Simulation summary

Task: estimate the RPBE//rev-vdW-DF2 result for the reaction AlH3Br* + ScBr2* → AlH2Br* + ScHBr2* on Al/Sc-terminated Al3Sc(111) (remark: a lower minimum lies just before the saddle; further bonds break past the saddle).
Answer: transition-state energy relative to the separately adsorbed reactants 0.11 eV

Q: What does RPBE//r2SCAN+rVV10 give for the etch reaction HfF4(s) + TMEDA(g) → HfF4(TMEDA)(g) (TMEDA = tetramethylethylenediamine) of bulk HfF4 (space group C2/c) (remark: only r2SCAN+rVV10 has a lab check's verdict)?
A: The overall reaction energy, normalised to the number of atoms removed is -0.51 eV.

Task: estimate the ωB97X-D3(BJ) result for the transition state for the gas-phase ligand-exchange reaction MoF6 + AlH3 → MoHF5 + AlH2F (singlet path, step 1 of 2).
Answer: interatomic distance R(Mo-F) for the bond cleaved during the reaction 1.92 Å, Mayer bond order of the Mo–F bond broken in the reaction 0.60, interatomic distance R(Al-H) for the bond cleaved during the reaction 1.60 Å, Mayer bond order of the Al–H bond broken in the reaction 0.86, Mo–H separation for the bond created by the reaction 3.01 Å and MBO(Mo–H) for the bond formed during the reaction 0.11

Task: estimate the RPBE result for interstitial N at the coincidence interface of B20 CoSi(001) with N-terminated TiN(111) (one solute atom per 1.15 nm², matched at 6:15 surface cells, rotated by 0°, TiN strained by 1.5% and -2.4%) (remark: the same calculation in r2SCAN missed its lab check; an idealized interface, with no sites tried inside the TiN; the host has moments that may be an artifact; the interface was relaxed in a higher electronic state).
Answer: free-surface minus interface segregation energy per solute atom (Rice-Wang, negative = embrittling), with the solute on the TiN fracture surface 0.07 eV

Task: estimate the HISS result for a Ga dangling bond back-bonded to three N atoms near the interface of Si3N4 on the polar faces of GaN (0.6 Å into the GaN from interface 1, the Ga face, (0001), of GaN against Si3N4, total charge 0, reaction: among the atoms of Ga-H + HF, a step that breaks Ga-H, Ga-F, Si-F and N-H and forms Ga-F and H-H) (remark: one path at one site in one model; not checked against measurements).
Answer: reaction energy (negative = exothermic) 0.59 eV

Task: estimate the B2GP-PLYP-D3(BJ)//ωB97X-D3(BJ) result for cleavage of the Mg(SiH3)–Cl bond in gas-phase Mg(SiH3)Cl (remark: not checked against measurements).
Answer: D_0 4.78 eV

Task: estimate the HSE06 on r2SCAN geometries result for an O atom (bonded to 2 In and 2 Zn; 3.56 Å from the defect) at an O vacancy holding one H (charge +1; as H on metal; the missing O was bonded to 1 In and 3 Zn; nearest metals Zn at 1.7 Å, In at 2.2 Å, Zn at 2.4 Å, Zn at 2.5 Å and In at 3.3 Å) in amorphous In-Zn-O with In:Zn = 1:1 (remark: such values missed their lab check; a learned potential made the glass).
Answer: ¹⁷O quadrupolar coupling constant C_Q 2.75 MHz

Task: estimate the r2SCAN with semicore states result for an In atom (bonded to 5 O at 2.13 to 2.19 Å) in amorphous In-Ga-Zn oxide (In:Ga:Zn = 2:3:1) (defect-free, quenched sample 2) (remark: such values missed their lab check, which had only other elements; a learned potential made the glass).
Answer: ¹¹⁵In quadrupolar coupling constant C_Q 229 MHz

Q: What does a collision-limit estimate on ωB97M-V//PBE0-D3(BJ) give for the gas-phase reaction BiFCl2 → BiCl2 + F (remark: not checked against measurements)?
A: The log10(k∞,max/s⁻¹) at 200 °C is -27.2, the log10(k∞,max/s⁻¹) at 300 °C is -19.5 and the log10(k∞,max/s⁻¹) at 400 °C is -14.1.

Task: estimate the HSE06//r2SCAN+rVV10 result for the reaction O(g) → O(surface) on initially bare Ge(100), with buckled dimers (p(2×2)), after adsorbing 12.5 O per nm² (1.28 nm² cell) (remark: r2SCAN+rVV10 missed its lab check on metals; a rebuilt layer, which a real surface needn't reach).
Answer: mean ΔE_rxn from zero up to this coverage -5.34 eV

Q: What does LDA give for Sn-doped monoclinic ZrO2 (P21/c) with 3.12% of cation sites doped and uncompensated O vacancies on 1.56% of O sites (stress-free, one quasi-random Zr31SnO63 cell) (remark: not checked against measurements)?
A: The energy relative to the polar o-phase (Pca2_1) is -28.0 meV per formula unit.

Task: estimate the r2SCAN+rVV10 result for the etch step (*Si)SiBr3 + HBr(g) → *SiH + SiBr4(g) (HBr breaking the last Si-Si back bond; once the site has reacted with 2 HBr) on Si(100)-(2×1), with one H on each dimer atom (1.18 nm² cell) (remark: may include the relief of strain in an etched pit).
Answer: ΔZPE of reaction (isolated reactants to isolated products) 0.06 eV

Q: What does binary-encounter-Bethe (BEB) theory on Hartree-Fock orbitals with an ωB97M-V threshold give for gaseous Cu(nacnac)(CO) (name: carbonyl(N,N'-dimethyl-2,4-pentanediiminato)copper) (remark: not checked against measurements; Hartree-Fock's electronic state may differ from DFT's)?
A: The total electron impact ionisation cross-section at 8 eV is 0.385 Å², the total electron impact ionisation cross-section at 10 eV is 1.02 Å², the total electron impact ionisation cross-section at 12 eV is 1.82 Å², the total electron impact ionisation cross-section at 15 eV is 3.49 Å², the total electron impact ionisation cross-section at 20 eV is 8.05 Å² and the total electron impact ionisation cross-section at 30 eV is 15.8 Å².

Q: What does PBEsol give for Hf on Ga's site next to a vacancy of Ga in β-Ga2O3 (space group C2/m) (in the lowest form on its migration path) (remark: depends on the cell's size; not checked against measurements)?
A: The relaxation volume at charge -2, Fermi level at the top of the valence band is 8.7 Å³ and the ΔV_rel (q = -2, EF = EC) is -5.9 Å³.

Q: What does B2GP-PLYP-D3(BJ)//ωB97X-D3(BJ) give for gaseous Rh(EtCp)(CO) (name: carbonyl(ethylcyclopentadienyl)rhodium) (remark: a ground state's spin is unsure)?
A: The S–T gap E_triplet − E_singlet (without ZPVE) is 0.33 eV.

Q: What does HSE06 on r2SCAN geometries give for an O atom (neighbours Ga at 1.84 Å (which has 4 O), Zn at 1.88 Å (3 O), Zn at 1.97 Å (5 O); 2.45 Å from the defect) at interstitial H (charge 0; as H on metal; nearest metals Zn at 1.7 Å, Zn at 1.7 Å, Ga at 2.8 Å, Zn at 2.8 Å and Zn at 3.1 Å) in a-InGaZnO (In:Ga:Zn = 1:3:6) (remark: a learned potential made the glass; the structure isn't a minimum in HSE06; this form is never the stable one in HSE06)?
A: The isotropic ¹⁷O hyperfine constant a_iso is -21.2 MHz, the ¹⁷O hyperfine principal value (smallest in magnitude) is 1.0 MHz, the ¹⁷O HFC tensor principal value of intermediate magnitude is 1.4 MHz and the ¹⁷O hyperfine coupling Azz (largest-magnitude principal value) is -66.0 MHz.